crystal; symmetry; functional; remark; magnetization M [μB/atom]
Pt₂Co₃O₇; #143; r²SCAN; -; 0.09
HfCd₄Pb₂O₈; #139; r²SCAN; -; 0.00
Ga₂Mn₃CrHf₆N₂; #46; r²SCAN; -; 0.00
V₂Nb₃Ge; #1; r²SCAN; -; 0.01
RhCuO₃; #2; r2SCAN+U+rVV10; -; 0.00
IrO₂; #164; r²SCAN; the magnetic order is undecided; 0.14
W₅Nb₃Mg₂; #166; r²SCAN; -; 0.00
Mn₂NiCuBa₂N₃; #71; r²SCAN; the magnetic order is undecided; 0.00
ZrAu2AsP; P3m1; r2SCAN+rVV10; -; 0.00
ZrGa₃O₆; #14; r²SCAN; -; 0.00
Ti₂HfO₆; #60; r2SCAN+rVV10; -; 0.00
Bi₂Ca; #63; r2SCAN+rVV10; -; 0.00
Ti₄HfN; #15; r²SCAN; -; 0.00
Fe7CoAlSn; R3m; r²SCAN; -; 1.94
BeCa₂O₃; #63; r²SCAN; -; 0.00
ScLa₃O₆; #148; r²SCAN; -; 0.00